{"formula": "NV defect (q = −1) in 0.7% C-13 diamond with one Ge in the cap position", "xc": "VASP (PBE) and PyCCE", "number of nuclear memory qubits per defect": 0.205, "free-induction decay time T_2* [µs]": 3.35, "spin-echo decoherence time T2 [ms]": 1.40}